Na5NdW4O16 (I41/a) | r2SCAN (remark: 4f levels left out) | energy above hull: 5 meV/atom | density: 5.45 g/cm³ | formation energy with spin-orbit coupling: -2.500 eV/atom [measured: density 5.43 g/cm³ (tetragonal, from lattice constants)]